Compound, Space group, Case, Functional, Calculated band gap [eV]
Ba2CoGe, Cm, -, HSE06, 0.0
NiCu2, I4/mmm, -2.4% uniaxial strain along [110], HSE06, 0.0
LaWN2, P4/mmm, -, TM, 0.0
BeZnS2, R3m, "+1.6% biaxial strain in (0001), no Poisson relaxation", HSE06, 4.0
MgScZnGa, Pmmm, -, HSE06, 0.0
W6IrNi, Pm-3, -, r²SCAN, 0.0
Cs2Cd2SnTe4, C2/m, -2% uniaxial strain along [100], HISS, 1.8
NiPtGe, F-43m, lattice parameters set to PdPtGe values, SCAN, 0.0
NiS6F2, C2/m, -, HLE16, 0.9
Y2ScInN4, Cmmm, at a pressure of 7.5 GPa, SCAN, 1.2
CdHg3STe3, Amm2, "+1.6% biaxial strain in (001), no Poisson relaxation", r2SCAN+D4, 0.0
NaCdP, F-43m, lattice parameters set to NaCdAs values, LDA, 0.0
BeMg3TeS3, R3m, -, HSE12, 3.0
CsClF, I4/mmm, -, DD-r2SCANH, 7.3
NiCuSn4, P4/mmm, +3.6% shear strain between [110] and [001], HSE12s, 0.0
Nb3Sc2Zn, P4/mmm, lattice parameters set to Zr3Sc2Zn values, HSE06, 0.0